{"compound": "vacancy-compensated Na-doped wurtzite Zn0.67Mg0.33O (Na on 4.17% of cation sites, vacancies on 2.08% of O sites)", "system": "stress-free, one quasi-random Zn30Mg16Na2O47 cell, single domain", "method": "r2SCAN+rVV10", "remark": "not checked against measurements", "elastic stiffness C11 [GPa]": 189, "elastic stiffness C12 [GPa]": 113, "elastic stiffness C13 [GPa]": 99, "elastic stiffness C33 [GPa]": 168, "elastic stiffness C44 [GPa]": 40}
{"compound": "polar orthorhombic (Pca21) ZrO2 with La on 6.25% of the cation sites and compensating vacancies on 1.56% of the O sites", "system": "(111) film at +1% biaxial strain, one quasi-random Zr30La2O63 cell, single domain, axis 1 the long one and 3 along the polarization as counted from fluorite", "method": "DFT (PBEsol)", "remark": "not checked against measurements", "elastic stiffness C11 [GPa]": 303, "elastic stiffness C22 [GPa]": 338, "elastic stiffness C33 [GPa]": 339, "elastic stiffness C23 [GPa]": 114, "elastic stiffness C13 [GPa]": 94, "elastic stiffness C12 [GPa]": 117}
{"compound": "calcium- and zirconium-codoped wurtzite AlN, with 16.7% and 16.7% of cation sites occupied, respectively", "system": "(0001) film at +2% biaxial strain, one quasi-random Al32Ca8Zr8N48 cell, single domain", "method": "r2SCAN+rVV10", "remark": "not checked against measurements", "elastic stiffness C11 [GPa]": 252, "elastic stiffness C12 [GPa]": 120, "elastic stiffness C13 [GPa]": 109, "elastic stiffness C33 [GPa]": 187, "elastic stiffness C44 [GPa]": 92}
{"compound": "wurtzite AlN with B on 16.7% of the cation sites and Gd on 16.7% of the cation sites", "system": "stress-free, one quasi-random Al32B8Gd8N48 cell, single domain", "method": "DFT-LDA", "remark": "not checked against measurements", "elastic stiffness C11 [GPa]": 244, "elastic stiffness C12 [GPa]": 108, "elastic stiffness C13 [GPa]": 116, "elastic stiffness C33 [GPa]": 289, "elastic stiffness C44 [GPa]": 89}
{"compound": "GaN (wurtzite), Lu content 8.33% of cation sites", "system": "stress-free, one quasi-random Ga44Lu4N48 cell, single domain", "method": "HSE06 hybrid DFT", "remark": "not checked against measurements", "elastic stiffness C11 [GPa]": 333, "elastic stiffness C12 [GPa]": 133, "elastic stiffness C13 [GPa]": 107, "elastic stiffness C33 [GPa]": 339, "elastic stiffness C44 [GPa]": 92}
{"compound": "polar orthorhombic (Pca21) Hf0.5Zr0.5O2 with Ba on 3.12% of the cation sites and compensating vacancies on 1.56% of the O sites", "system": "stress-free, one quasi-random Zr16Hf15BaO63 cell, single domain, axis 1 the long one and 3 along the polarization as counted from fluorite", "method": "r2SCAN+rVV10", "remark": "not checked against measurements", "elastic stiffness C11 [GPa]": 371, "elastic stiffness C22 [GPa]": 364, "elastic stiffness C33 [GPa]": 366, "elastic stiffness C23 [GPa]": 119, "elastic stiffness C13 [GPa]": 109, "elastic stiffness C12 [GPa]": 139}
{"compound": "beryllium- and germanium-codoped wurtzite AlN, with 12.5% and 12.5% of cation sites occupied, respectively", "system": "stress-free, one quasi-random Al36Be6Ge6N48 cell, single domain", "method": "DFT (PBEsol)", "remark": "not checked against measurements", "elastic stiffness C11 [GPa]": 371, "elastic stiffness C12 [GPa]": 129, "elastic stiffness C13 [GPa]": 101, "elastic stiffness C33 [GPa]": 352, "elastic stiffness C44 [GPa]": 108}
{"compound": "wz-ZnO with Ti and compensating vacancies on 4.17% and 4.17% of the cation lattice sites, respectively", "system": "stress-free, one quasi-random Zn44Ti2O48 cell, single domain", "method": "r2SCAN meta-GGA", "remark": "not checked against measurements", "elastic stiffness C11 [GPa]": 181, "elastic stiffness C12 [GPa]": 107, "elastic stiffness C13 [GPa]": 94, "elastic stiffness C33 [GPa]": 183, "elastic stiffness C44 [GPa]": 35}
{"compound": "AlN (wurtzite), Sc content 25% of cation sites", "system": "(0001) film at -2% biaxial strain, one quasi-random Al36Sc12N48 cell, single domain", "method": "DFT (PBEsol)", "remark": "not checked against measurements", "elastic stiffness C11 [GPa]": 333, "elastic stiffness C12 [GPa]": 162, "elastic stiffness C13 [GPa]": 132, "elastic stiffness C33 [GPa]": 278, "elastic stiffness C44 [GPa]": 85}
{"compound": "polar orthorhombic (Pca21) HfO2 with Mg on 6.25% of the cation sites and compensating vacancies on 3.12% of the O sites", "system": "(001) film at +2% biaxial strain, one quasi-random Hf30Mg2O62 cell, single domain, axis 1 the long one and 3 along the polarization as counted from fluorite", "method": "r2SCAN+rVV10", "remark": "not checked against measurements", "elastic stiffness C11 [GPa]": 282, "elastic stiffness C22 [GPa]": 363, "elastic stiffness C33 [GPa]": 370, "elastic stiffness C23 [GPa]": 113, "elastic stiffness C13 [GPa]": 83, "elastic stiffness C12 [GPa]": 87}
{"compound": "polar orthorhombic (Pca21) Hf0.5Zr0.5O2 with Al on 18.8% of the cation sites and compensating vacancies on 4.69% of the O sites", "system": "stress-free, one quasi-random Hf13Zr13Al6O61 cell, single domain, axis 1 the long one and 3 along the polarization as counted from fluorite", "method": "DFT (PBEsol)", "remark": "not checked against measurements", "elastic stiffness C11 [GPa]": 303, "elastic stiffness C22 [GPa]": 323, "elastic stiffness C33 [GPa]": 305, "elastic stiffness C23 [GPa]": 108, "elastic stiffness C13 [GPa]": 87, "elastic stiffness C12 [GPa]": 117}
{"compound": "wurtzite Al0.75Sc0.25N carrying Ca on the cation sublattice at 4.17% site occupancy and O on the anion sublattice at 4.17% site occupancy", "system": "stress-free, one quasi-random Al34Sc12Ca2N46O2 cell, single domain", "method": "r2SCAN+rVV10", "remark": "not checked against measurements", "elastic stiffness C11 [GPa]": 312, "elastic stiffness C12 [GPa]": 145, "elastic stiffness C13 [GPa]": 126, "elastic stiffness C33 [GPa]": 235, "elastic stiffness C44 [GPa]": 100}
{"compound": "ZnO (wurtzite), Ca content 25% of cation sites", "system": "(0001) film at +1% biaxial strain, one quasi-random Zn36Ca12O48 cell, single domain", "method": "r2SCAN+rVV10", "remark": "not checked against measurements", "elastic stiffness C11 [GPa]": 172, "elastic stiffness C12 [GPa]": 115, "elastic stiffness C13 [GPa]": 99, "elastic stiffness C33 [GPa]": 132, "elastic stiffness C44 [GPa]": 38}
{"compound": "polar orthorhombic Hf0.5Zr0.5O2 doped with 3.12% Ca (cation-site basis) with both compensating (1.56%) and uncompensated (3.12%) vacancies on the O sites", "system": "stress-free, one quasi-random Zr16Hf15CaO61 cell, single domain, axis 1 the long one and 3 along the polarization as counted from fluorite", "method": "DFT-LDA", "remark": "not checked against measurements", "elastic stiffness C11 [GPa]": 395, "elastic stiffness C22 [GPa]": 389, "elastic stiffness C33 [GPa]": 377, "elastic stiffness C23 [GPa]": 135, "elastic stiffness C13 [GPa]": 134, "elastic stiffness C12 [GPa]": 163}
{"compound": "wurtzite GaN with Be on 6.25% of the cation sites and compensating vacancies on 2.08% of the N sites", "system": "stress-free, one quasi-random Ga45Be3N47 cell, single domain", "method": "DFT-LDA", "remark": "not checked against measurements", "elastic stiffness C11 [GPa]": 347, "elastic stiffness C12 [GPa]": 131, "elastic stiffness C13 [GPa]": 97, "elastic stiffness C33 [GPa]": 387, "elastic stiffness C44 [GPa]": 90}
{"compound": "polar orthorhombic (Pca21) ZrO2", "system": "(011) film at +1% biaxial strain, single domain, axis 1 the long one and 3 along the polarization as counted from fluorite", "method": "DFT-LDA", "remark": "not checked against measurements", "elastic stiffness C11 [GPa]": 373, "elastic stiffness C22 [GPa]": 378, "elastic stiffness C33 [GPa]": 366, "elastic stiffness C23 [GPa]": 125, "elastic stiffness C13 [GPa]": 115, "elastic stiffness C12 [GPa]": 149}
{"compound": "polar orthorhombic (Pca21) Hf0.5Zr0.5O2 with Mg on 3.12% of the cation sites and compensating vacancies on 1.56% of the O sites", "system": "(001) film at -3% biaxial strain, one quasi-random Zr16Hf15MgO63 cell, single domain, axis 1 the long one and 3 along the polarization as counted from fluorite", "method": "r2SCAN meta-GGA", "remark": "not checked against measurements", "elastic stiffness C11 [GPa]": 455, "elastic stiffness C22 [GPa]": 399, "elastic stiffness C33 [GPa]": 434, "elastic stiffness C23 [GPa]": 164, "elastic stiffness C13 [GPa]": 143, "elastic stiffness C12 [GPa]": 214}
{"compound": "gallium- and lanthanum-codoped wurtzite AlN, with 4.17% and 4.17% of cation sites occupied, respectively", "system": "stress-free, one quasi-random Al44Ga2La2N48 cell, single domain", "method": "DFT-LDA", "remark": "not checked against measurements", "elastic stiffness C11 [GPa]": 354, "elastic stiffness C12 [GPa]": 142, "elastic stiffness C13 [GPa]": 114, "elastic stiffness C33 [GPa]": 350, "elastic stiffness C44 [GPa]": 99}
{"compound": "wurtzite AlN:La with 25% cation substitution and La columns running along the c axis", "system": "stress-free, Al36La12N48 cell, single domain", "method": "r2SCAN+rVV10", "remark": "not checked against measurements", "elastic stiffness C11 [GPa]": 248, "elastic stiffness C12 [GPa]": 126, "elastic stiffness C13 [GPa]": 79, "elastic stiffness C33 [GPa]": 319, "elastic stiffness C44 [GPa]": 73}
{"compound": "GaN (wurtzite), In content 8.33% of cation sites", "system": "(0001) film at -2% biaxial strain, one quasi-random Ga44In4N48 cell, single domain", "method": "r2SCAN meta-GGA", "remark": "not checked against measurements", "elastic stiffness C11 [GPa]": 377, "elastic stiffness C12 [GPa]": 160, "elastic stiffness C13 [GPa]": 105, "elastic stiffness C33 [GPa]": 420, "elastic stiffness C44 [GPa]": 88}
{"compound": "GaN (wurtzite), Y content 33.3% of cation sites", "system": "(0001) film at -2% biaxial strain, one quasi-random Ga32Y16N48 cell, single domain", "method": "r2SCAN meta-GGA", "remark": "not checked against measurements", "elastic stiffness C11 [GPa]": 238, "elastic stiffness C12 [GPa]": 130, "elastic stiffness C13 [GPa]": 122, "elastic stiffness C33 [GPa]": 243, "elastic stiffness C44 [GPa]": 49}
{"compound": "AlN (wurtzite), Sc content 50% of cation sites", "system": "(0001) film at 0% biaxial strain, one quasi-random Al24Sc24N48 cell, single domain", "method": "r2SCAN+rVV10", "remark": "not checked against measurements", "elastic stiffness C11 [GPa]": 287, "elastic stiffness C12 [GPa]": 167, "elastic stiffness C13 [GPa]": 141, "elastic stiffness C33 [GPa]": 124, "elastic stiffness C44 [GPa]": 118}
{"compound": "magnesium- and germanium-codoped wurtzite AlN, with 4.17% and 4.17% of cation sites occupied, respectively", "system": "stress-free, one quasi-random Al44Mg2Ge2N48 cell, single domain", "method": "HSE06 hybrid DFT", "remark": "not checked against measurements", "elastic stiffness C11 [GPa]": 396, "elastic stiffness C12 [GPa]": 138, "elastic stiffness C13 [GPa]": 108, "elastic stiffness C33 [GPa]": 372, "elastic stiffness C44 [GPa]": 119}
{"compound": "orthorhombic Pca2_1 HfO2 with Gd and Ti on 6.25% and 3.12% of the cation sites and compensating V_O on 1.56% of the O sites", "system": "stress-free, one quasi-random Hf29Gd2TiO63 cell, single domain, axis 1 the long one and 3 along the polarization as counted from fluorite", "method": "r2SCAN meta-GGA", "remark": "not checked against measurements", "elastic stiffness C11 [GPa]": 348, "elastic stiffness C22 [GPa]": 391, "elastic stiffness C33 [GPa]": 395, "elastic stiffness C23 [GPa]": 129, "elastic stiffness C13 [GPa]": 107, "elastic stiffness C12 [GPa]": 135}
{"compound": "wurtzite Al0.75Sc0.25N with B on 8.33% of the cation sites", "system": "(0001) film at +1% biaxial strain, one quasi-random Al32Sc12B4N48 cell, single domain", "method": "DFT (PBEsol)", "remark": "not checked against measurements", "elastic stiffness C11 [GPa]": 275, "elastic stiffness C12 [GPa]": 129, "elastic stiffness C13 [GPa]": 117, "elastic stiffness C33 [GPa]": 195, "elastic stiffness C44 [GPa]": 100}
{"compound": "polar orthorhombic (Pca21) ZrO2 with Y on 6.25% of the cation sites and compensating vacancies on 1.56% of the O sites", "system": "(001) film at -1% biaxial strain, one quasi-random Zr30Y2O63 cell, single domain, axis 1 the long one and 3 along the polarization as counted from fluorite", "method": "DFT (PBEsol)", "remark": "not checked against measurements", "elastic stiffness C11 [GPa]": 379, "elastic stiffness C22 [GPa]": 369, "elastic stiffness C33 [GPa]": 375, "elastic stiffness C23 [GPa]": 134, "elastic stiffness C13 [GPa]": 126, "elastic stiffness C12 [GPa]": 168}
{"compound": "HfO2 in the polar orthorhombic Pca2_1 structure with Mo replacing 12.5% of the cations and 6.25% of the cation sites left empty for charge compensation", "system": "stress-free, one quasi-random Hf26Mo4O64 cell, single domain, axis 1 the long one and 3 along the polarization as counted from fluorite", "method": "DFT-LDA", "remark": "not checked against measurements", "elastic stiffness C11 [GPa]": 275, "elastic stiffness C22 [GPa]": 314, "elastic stiffness C33 [GPa]": 330, "elastic stiffness C23 [GPa]": 102, "elastic stiffness C13 [GPa]": 82, "elastic stiffness C12 [GPa]": 101}
{"compound": "indium- and lanthanum-codoped wurtzite AlN, with 4.17% and 4.17% of cation sites occupied, respectively", "system": "stress-free, one quasi-random Al44In2La2N48 cell, single domain", "method": "HSE06 hybrid DFT", "remark": "not checked against measurements", "elastic stiffness C11 [GPa]": 358, "elastic stiffness C12 [GPa]": 137, "elastic stiffness C13 [GPa]": 110, "elastic stiffness C33 [GPa]": 353, "elastic stiffness C44 [GPa]": 105}
{"compound": "polar orthorhombic (Pca21) Hf0.5Zr0.5O2 with La on 6.25% of the cation sites and compensating vacancies on 1.56% of the O sites", "system": "(001) film at 0% biaxial strain, one quasi-random Hf15Zr15La2O63 cell, single domain, axis 1 the long one and 3 along the polarization as counted from fluorite", "method": "r2SCAN meta-GGA", "remark": "not checked against measurements", "elastic stiffness C11 [GPa]": 334, "elastic stiffness C22 [GPa]": 362, "elastic stiffness C33 [GPa]": 367, "elastic stiffness C23 [GPa]": 122, "elastic stiffness C13 [GPa]": 103, "elastic stiffness C12 [GPa]": 129}
{"compound": "polar orthorhombic (Pca21) Hf0.5Zr0.5O2 with Al on 6.25% of the cation sites and compensating vacancies on 1.56% of the O sites", "system": "(001) film at 0% biaxial strain, one quasi-random Hf15Zr15Al2O63 cell, single domain, axis 1 the long one and 3 along the polarization as counted from fluorite", "method": "r2SCAN meta-GGA", "remark": "not checked against measurements", "elastic stiffness C11 [GPa]": 308, "elastic stiffness C22 [GPa]": 387, "elastic stiffness C33 [GPa]": 398, "elastic stiffness C23 [GPa]": 132, "elastic stiffness C13 [GPa]": 92, "elastic stiffness C12 [GPa]": 121}
{"compound": "orthorhombic Pca2_1 Hf0.5Zr0.5O2 with Y and Gd on 6.25% and 6.25% of the cation sites and compensating V_O on 3.12% of the O sites", "system": "stress-free, one quasi-random Hf14Zr14Y2Gd2O62 cell, single domain, axis 1 the long one and 3 along the polarization as counted from fluorite", "method": "r2SCAN meta-GGA", "remark": "not checked against measurements", "elastic stiffness C11 [GPa]": 321, "elastic stiffness C22 [GPa]": 372, "elastic stiffness C33 [GPa]": 377, "elastic stiffness C23 [GPa]": 129, "elastic stiffness C13 [GPa]": 108, "elastic stiffness C12 [GPa]": 137}
{"compound": "orthorhombic Pca2_1 ZrO2 with Y and Ti on 6.25% and 3.12% of the cation sites and compensating V_O on 1.56% of the O sites", "system": "stress-free, one quasi-random Zr29Y2TiO63 cell, single domain, axis 1 the long one and 3 along the polarization as counted from fluorite", "method": "DFT (PBEsol)", "remark": "not checked against measurements", "elastic stiffness C11 [GPa]": 342, "elastic stiffness C22 [GPa]": 362, "elastic stiffness C33 [GPa]": 363, "elastic stiffness C23 [GPa]": 126, "elastic stiffness C13 [GPa]": 112, "elastic stiffness C12 [GPa]": 139}